First-principles data

Experiment gives ZnSe (F-43m) a formation enthalpy of -170.3 kJ/mol. With r2SCAN, we obtain for ZnSe in No. 194 a ΔHf of -0.51 eV/atom. Calculations on HfTaC2 in No. 129 with r2SCAN yield a ΔHf of -0.95 eV/atom. Calculations on HfZr3Ni4Sn4 in P-43m with LDA yield a ΔHf of -0.76 eV/atom. Calculations on HfRuPtSi2 in No. 119 with PBE yield a ΔHf of -0.78 eV/atom.